DFT results

Crystal & System & Method & Remark & Vertical IP [eV] & Adiabatic ionization energy [eV] & E(neutral) − E(anion) with both at the neutral equilibrium geometry [eV] & EA (adiabatic) [eV] & Vertical detachment energy of the anion [eV] \\
\hline
gaseous Bi(SiH3)2 & name: bis(silyl)bismuth & CCSD(T)//ωB97X-D3(BJ) & not checked against measurements & 7.68 & 7.44 & 1.79 & 1.93 & 2.08 \\